| compound | system | theory | remark | quadrupole coupling C_Q of ⁷¹Ga [MHz] | field-gradient asymmetry η |
|---|---|---|---|---|---|
| Ga-Zn-O in the amorphous phase (Ga:Zn at. ratio 5:1) | Ga atom (bonded to 4 O; 3.74 Å from the defect) at an O vacancy holding one H (charge +1; as H on metal; the missing O was bonded to 3 Ga; nearest metals Ga at 1.9 Å, Ga at 2.0 Å, Ga at 2.3 Å, Ga at 3.4 Å and Ga at 3.4 Å) | DFT-r2SCAN | such values missed their lab check; a learned potential made the glass | 12.1 | 0.86 |